Simulation summary

rev-vdW-DF2 run on cleavage of hydrogen from surface-bound CH4, with CH3 and H both staying adsorbed, on RuAl(100) terminated by aluminum (remark: this method missed its lab check) finished: transition-state energy relative to the adsorbed reactant = 1.49 eV, transition-state energy relative to the gas-phase reactant = 1.38 eV
harmonic transition-state theory on RPBE//rev-vdW-DF2 run on surface reaction HN(CH3)2_ads → N(CH3)2_ads + H_ads on single-crystal Mo(321) finished: log10 of the rate constant of the forward reaction in s⁻¹ at 200 °C = 5.8, log10 of the rate constant of the forward reaction in s⁻¹ at 300 °C = 7.0, log10 of the rate constant of the forward reaction in s⁻¹ at 400 °C = 7.9, log10(k_rev/s⁻¹) at 300 °C, per site at unit coverages = -3.5, log10 γ at 300 °C, γ = reaction probability per gas-surface collision = -4.0